Calculated properties

[r2SCAN-D4//ωB97X-D3(BJ)] Co(acac)2 + NH2 → Co(CH3C(O)CHC(CH2)O)(acac) + NH3 in the gas phase, acac: acetylacetonate (remark: the same calculation in ωB97M-V missed its lab check on activation energies): activation enthalpy at 298 K (from separated reactants, quintet path) = 0.1 kJ/mol
[ωB97M-V//ωB97X-D3(BJ)] gas-phase abstraction Ti(N(CH3)2)2Cl2 + O → Ti(CH3NCH2)(N(CH3)2)Cl2 + OH (remark: this method missed its lab check on activation energies; the saddle lies below the separated products): ΔH‡(298 K) relative to separated reactants on the triplet surface = -195.6 kJ mol⁻¹